| formula | symmetry | theory | remark | result |
|---|---|---|---|---|
| ZnSc2VO6 | P1, no. 1 | r2SCAN+U | - | shear modulus G 69.1 GPa; Young's modulus E 180 GPa; lateral contraction ratio ν 0.30; theoretical density 4.58 g/cm3; hydrostatic bulk modulus 146 GPa; AU 0.61 |
| Rb2CaHf3O8 | R3m | HSE | - | calculated band gap 5.45 eV |
| NaCoCrSe3 | P21/m, no. 11 | r²SCAN | - | atomic volume 20.9 Å3/atom |
| CuAsO4 | C2/m, no. 12 | r2SCAN+rVV10 shifted to the HSE06 gap | - | zero-frequency electronic refractive index 2.46; high-frequency dielectric constant ε∞ 6.05; refractive index at 589 nm 2.82; birefringence Δn at long wavelengths 0.915; birefringence at 589 nm 1.305; direct optical absorption onset E_onset at 1 μm⁻¹ 2.59 eV |
| K2Tl4O7 | P-31m | r2SCAN+SOC | - | magnitude of the valence-band spin splitting 0.00 meV; α (VB spin splitting) 0.00 eV Å; conduction-electron spin splitting 0.00 meV; linear spin-splitting coefficient of the conduction band 0.00 eV Å |
| Tl2UPu2Se6 | C2/m, no. 12 | r2SCAN+rVV10 | - | hole eff. mass (b direction) 0.82 m_0; hole band mass in a direction inclined at 2° to [100] 1.1 m_0; effective mass of holes at 2° to the ab-plane normal 10 m_0 |
| RbCmPo2 | R-3m, no. 166 | r2SCAN+rVV10 shifted to the HSE06 gap | - | index of refraction at 589 nm for light polarized perpendicular to the c-axis 3.53; nc(589 nm) 2.89 |
| Hf3NiSi3 | C2/m, no. 12 | r²SCAN | - | imaginary part of the dielectric constant due to interband transitions at 3 eV 15; imaginary part of the dielectric constant due to interband transitions at 5 eV 11 |
| Pd8Zn2Bi | C2/m, no. 12 | r²SCAN | - | CIE 1976 lightness 82; a* coordinate in CIELAB color space 1; b* 4; C* value in CIELAB color space 4 |
| Sc2HfNi4Si4 | Immm, no. 71 | r²SCAN | - | imaginary part of the dielectric constant due to interband transitions at 0.5 eV 34; imaginary part of the dielectric constant due to interband transitions at 0.75 eV 24; imaginary part of the dielectric constant due to interband transitions at 1 eV 28; imaginary part of the dielectric constant due to interband transitions at 1.25 eV 28; imaginary part of the dielectric constant due to interband transitions at 1.5 eV 24; imaginary part of the dielectric constant due to interband transitions at 2 eV 19 |
| Lu2Pd2Pb | P4/mbm, no. 127 | r²SCAN | metallic, and in good metals electrons carry most of the heat | ratio of bulk to shear moduli (K/G) 3.12; longitudinal sound velocity vL 3.39 km/s; S-wave velocity VS 1.60 km/s; mean sound velocity vm 1.81 km/s; characteristic Debye temperature Θ 194 K; minimum lattice thermal conductivity 0.48 W/m-K |
| RaGdCuS3 | Cmcm | r²SCAN | - | Néel transition temperature 1.9 K; magnetic transition temperature (MFA) 4.9 K; Curie-Weiss temperature θCW -6.0 K; bandwidth of spin-wave excitations 0.36 meV; maximum magnon velocity 0.20 km/s |
| Y2Mg2Fe | I4/mmm, no. 139 | r²SCAN | - | avg. Bader charge (Y) 1.22 e; avg. Bader charge (Mg) -0.35 e; avg. Bader charge (Fe) -1.74 e |
| Sr2Au4Zn3In | P-4m2, no. 115 | r²SCAN | - | free-carrier plasma energy without interband screening 4.99 eV; minimum Drude plasma frequency over polarization directions 3.81 eV; position of the lowest plasmon resonance 8.40 eV; −ε1/ε2 at 633 nm 0.94; fraction of incident sunlight absorbed by an opaque specimen 26 %; visible transmittance T_vis at a film thickness of 10 nm 29 % |
| La5V3O7S6 | Pmmn, no. 59 | r²SCAN | - | magnetisation μ0M 0.13 T; P(EF) 100 % |
| Sc6SeS5 | C2/m, no. 12 | r²SCAN | - | avg. Bader charge (Sc) 1.62 e; avg. Bader charge (Se) -1.45 e; avg. Bader charge (S) -1.65 e |